{"compound": "BaPd2Ge", "space_group": "R-3m", "system": "(11-20) surface, 6.5 Å film", "method": "r2SCAN meta-GGA", "vacuum work function [eV]": 3.0}
{"compound": "CdHgTe7Zn5", "space_group": "R3m", "system": "neutral Te vacancy (site 7 of 7), 42 atoms/cell", "method": "HSE06 hybrid DFT", "calculated maximum gap around the Fermi energy [eV]": 1.352, "calculated gap between the highest occupied and lowest unoccupied levels [eV]": 1.352}
{"compound": "O3Rh2", "space_group": "Pbcn", "system": "(010) surface plane, 10.3 Å thick film", "method": "HSE06 hybrid DFT", "electron affinity [eV]": 5.2}
{"compound": "CuTe8Ti4", "space_group": "F-43m", "method": "AM05", "remark": "doubtful: it includes the strain energy of another functional's geometry", "E_f [eV/atom]": -0.6}